PBEsol+D3 predicts that neutral antisite Se on the Te sublattice (site 1 of 3) in a sheet of InGa<sub>5</sub>Te<sub>3</sub>Se<sub>3</sub> (36-atom cell, from the pure elements) (remark: doubtful: it includes the strain energy of another functional's geometry) has a formation enthalpy of -0.47 eV.

WC gives InAl4Sb5 in I-4m2 a direction-averaged hole mass m<sub>h</sub> (harmonic mean) of 0.151 m_e.

PET-OMAD-S (machine-learned potential) gives the neutral Ti self-interstitial in ordered Zr<sub>0.5</sub>Ti<sub>0.5</sub>Sb in P2<sub>1</sub>, no. 4 (32-atom cell, from the pure elements) a formation enthalpy of 2.53 eV.

DFT (PBEsol) gives neutral antisite Ni on the Pt sublattice in Fe<sub>2</sub>Pt<sub>2</sub>PdNi<sub>3</sub> in P4mm, no. 99 (32-atom cell) a mean density of states in a window of roughly ±0.4 eV centred on E<sub>F</sub> of 0.969 states/eV per atom, a DOS spin polarization near E<sub>F</sub> of -56.78 %, a net spin magnetic moment per cell of 36.99 μ_B and a highest spin moment of any atom of 3.137 μ_B.

r2SCAN meta-GGA gives the La<sub>6</sub>SbTe<sub>3</sub>S<sub>2</sub>(010) surface in C2/m, no. 12 (19.6 Å film) a ⟨d<sub>NN</sub>⟩ of 3.043 Å, a distance between the top and bottom atomic planes of the slab of 18.01 Å and a shortest interatomic distance of 2.908 Å.

HISS gives the neutral Si vacancy (site 1 of 2) in La<sub>8</sub>Si<sub>5</sub>As in I-4, no. 82 (28-atom cell) a mean density of states in a window of roughly ±0.4 eV centred on E<sub>F</sub> of 0.669 states/eV per atom.

r2SCAN meta-GGA gives the neutral Mg vacancy (next to 1 Bi, 1 In and 10 Mg) in Mg<sub>14</sub>InBi in P-6m2, no. 187 (48-atom cell, from the pure elements) a formation enthalpy of 0.55 eV.

DFT-LDA gives a P-on-Se substitution (next to 3 Mo and 1 Y) in YMo<sub>6</sub>Se<sub>8</sub> in R-3, no. 148 (1 in 16) a mean density of states in a window of roughly ±0.4 eV centred on E<sub>F</sub> of 0.353 states/eV per atom.

r2SCAN meta-GGA gives a film with its surfaces parallel to the (11-20) planes of TlCdInBr<sub>6</sub> (about 10 Å thick, with I for the outermost Br) an electron affinity χ of 3.97 eV.

r2SCAN meta-GGA predicts that TiCuAl5 in R3m has a mean density of states in a window of roughly ±0.4 eV centred on E<sub>F</sub> of 0.553 states/eV per atom.

HSE06 hybrid DFT predicts that a (110) film of MnCo2Al (about 10 Å thick, with Si for the outermost Al) has a magnetic moment per atom of 1.46 μB per atom.

PET-OMat-S (machine-learned potential) gives a Re-on-Sc substitution in Sc<sub>2</sub>C in P-3m1, no. 164 (1 in 18) a substitutional energy of 0.85 eV.

HSE06 hybrid DFT predicts that paolovite (Pd<sub>2</sub>Sn) has a mean density of states in a window of roughly ±0.4 eV centred on E<sub>F</sub> of 0.272 states/eV per atom.

DFT (PBEsol) gives Ba<sub>3</sub>SrTaNbO<sub>9</sub> in P3m1, no. 156 a maximum phonon frequency at Γ (simulation cell) of 828.1 cm^-1.

HSE12s gives neutral antisite Zn on the Ir sublattice in YIrZn in Cmcm, no. 63 (36-atom cell) a mean density of states in a window of roughly ±0.4 eV centred on E<sub>F</sub> of 0.400 states/eV per atom.

DFT-LDA predicts that ordered RhNiAs<sub>0.5</sub>P<sub>0.5</sub> in P4mm, no. 99 has a volume of 12.1 A^3/atom.

r2SCAN meta-GGA predicts that the CoNi<sub>4</sub>(001) surface in I4/m, no. 87 (6.9 Å film) has a γ<sub>surf</sub> of 2.52 J/m2.

r2SCAN meta-GGA predicts that a La-on-Ca substitution in Ca<sub>2</sub>NI in P6<sub>3</sub>/mmc, no. 194 (1 in 16) has a substitutional energy of 0.42 eV.

HSE06 hybrid DFT gives GeScBiTe<sub>4</sub> in I-4m2, no. 119 (remark: doubtful: it includes the strain energy of another functional's geometry) a mixing energy relative to GeSc<sub>2</sub>Te<sub>4</sub> and GeBi<sub>2</sub>Te<sub>4</sub> in the I-4m2 structure of 13.09 meV per atom.

r2SCAN meta-GGA gives a Pb-on-Sb substitution in Mn<sub>2</sub>Pd<sub>4</sub>SnSb in R-3m, no. 166 (1 in 4) a unit cell dimension a of 4.540 Å, a unit-cell edge length c of 22.26 Å, a ⟨d⟩ from the doped site to its 8 NNs of 2.851 Å and a ΔV/V (per-atom volumes) of 0.435 %.

r2SCAN+SOC predicts that Sc<sub>2</sub>PdPt<sub>8</sub>Bi in Cm, no. 8 (close pair) has a mean density of states in a window of roughly ±0.4 eV centred on E<sub>F</sub> of 0.488 states/eV per atom.

PBEsol+SOC predicts that the UWC<sub>2</sub>(001) surface in Pnma, no. 62 (11.0 Å film) has a vacuum work function of 4.85 eV.

PBEsol+DMFT gives KFeCr<sub>2</sub>O<sub>8</sub> in C2/m, no. 12 (remark: not the ground state) a maximum dynamically screened moment of a d shell in the paramagnetic state of 4.540 μ_B and a max. d-shell μ<sub>inst</sub> of 4.591 μ_B.

PET-OMat-S (machine-learned potential) predicts that a Cr-on-W substitution (site 2 of 3) in NbW<sub>6</sub>Mo in Cmmm, no. 65 (1 in 24) has a substitutional energy of 0.41 eV.